clean amorphous InGaZnO4 surface, surface Zn atom (bonded to 4 O; 1.6 Å below the adsorbate-free surface's top heavy atom) beside the adsorbed product of the step Ta(NMe2)5 → Ta(NMe2)4* + NMe2*, adsorbed at an areal density of 0.86/nm²
functional: r2SCAN ΔSCF on r2SCAN+rVV10 geometries
remark: its lab check passed, but had no case like this; one small patch, and a learned potential made the glass; the product may have lower forms
Zn 2p3/2 core-level shift with respect to the substrate line: -0.10 eV
Zn 2p3/2 CLS in the initial-state approximation, relative to the substrate peak: -0.08 eV
final-state contribution to the Zn 2p3/2 core-level shift relative to the substrate peak: -0.02 eV

bare Mo(110), Zn atom (bonded to 2 C, and to 4 Mo of the surface) of intact adsorbed ZnEt2, coverage 0.89 per nm²
functional: r2SCAN ΔSCF on r2SCAN+rVV10 geometries
remark: not checked against measurements; at best metastable, as a reacted form is lower
core-level Zn 2p3/2 binding-energy shift (relative to Zn bonded to 2 C in gaseous ZnEt2, after adding the adsorbate-free surface's work function): -2.61 eV
initial-state part of the Zn 2p3/2 shift (relative to Zn bonded to 2 C in gaseous ZnEt2, after adding the adsorbate-free surface's work function): 0.78 eV
final-state (screening) part of the Zn 2p3/2 shift (relative to Zn bonded to 2 C in gaseous ZnEt2, after adding the adsorbate-free surface's work function): -3.39 eV

α-cristobalite SiO2(101) surface with 4.9 single silanol groups per nm², Zn atom (bonded to 2 Cl, and to 2 O of the surface) of intact adsorbed ZnCl2, adsorbed at an areal density of 0.61/nm²
functional: HSE06 ΔSCF on r2SCAN+rVV10 geometries
remark: not checked against measurements
XPS chemical shift of Zn 2p3/2 vs. Zn bonded to 2 Cl in ZnCl2(g): -2.41 eV

hydroxylated anatase TiO2(001) surface (4.7 terminal OH/nm²), Zn atom (in C2H5Zn; bonded to C, and to 2 O of the surface) of the adsorbed product of the step O-H* + ZnEt2 → O-ZnEt* + C2H6, adsorbed at an areal density of 0.78/nm²
functional: PBEsol ΔSCF on r2SCAN+rVV10 geometries
remark: not checked against measurements; the real surface's full reconstruction is left out; the product may have lower forms
core-level Zn 2p3/2 binding-energy shift (relative to Zn bonded to 2 C in gaseous ZnEt2): -1.05 eV

gaseous zinc dichloride (ZnCl2), Zn atom (bonded to 2 Cl), isolated gas-phase molecule
functional: RPBE ΔSCF on r2SCAN+rVV10 geometries
remark: its lab check passed, but lacked some of these elements
core-level Zn 2p3/2 binding-energy shift (relative to Zn bonded to 2 C in gaseous ZnMe2): 1.97 eV

hydroxylated wurtzite ZnO(0001), with 5.6 bridging OH per nm², surface Zn atom (bonded to 3 O, and to O of the adsorbate; 1.3 Å below the adsorbate-free surface's top heavy atom) beside intact adsorbed EtOH, coverage 0.92 per nm²
functional: r2SCAN ΔSCF on r2SCAN+rVV10 geometries
remark: the slab has an unscreened polarization field; the slab's own field lowers the top's lines by roughly 0.2 eV against the substrate's; at best metastable, as a reacted form is lower; a bond of the surface opens
Zn 2p3/2 core-level shift with respect to the substrate line: 0.46 eV
Zn 2p3/2 CLS in the initial-state approximation, relative to the substrate peak: 0.26 eV

(111)-oriented CoSi2 with a bare surface ending in the atomic planes Si, Co, Si, Zn atom (in CH3Zn; bonded to C, and to Co of the surface) of reacted ZnMe2 (split into CH3Zn (on Co) and CH3 (on Si)), adsorbed at an areal density of 0.91/nm²
functional: RPBE ΔSCF on r2SCAN+rVV10 geometries
remark: not checked against measurements; other products may be lower
core-level Zn 2p3/2 binding-energy shift (relative to Zn bonded to 2 C in gaseous ZnMe2, after adding the adsorbate-free surface's work function): -2.27 eV

bare zinc-blende ZnS(110), surface Zn atom (bonded to 4 S; 2.0 Å below the surface's top heavy atom; one of 6 alike)
functional: PBEsol ΔSCF on r2SCAN+rVV10 geometries
remark: its lab check passed, but had no case like this
Zn 2p3/2 core-level shift with respect to the substrate line: -0.02 eV